bare α-quartz SiO2(0001), closed by siloxane bridges, etch step (*O)4Si + HF(g) + HF(g) → (*O)3SiF + *OH + HF(g) (HF breaking the Si-O back bond, with a second HF as the proton's relay), 1.44 nm² cell by HSE06-D3(BJ)//r²SCAN+rVV10 (remark: not checked against measurements; includes a rearrangement after desorption) -> desorption energy of the gaseous product -0.39 eV